Calculated properties

r²SCAN+U run on K3CaNi2F9 [P-3m1] finished: formation energy = -3.02 eV/atom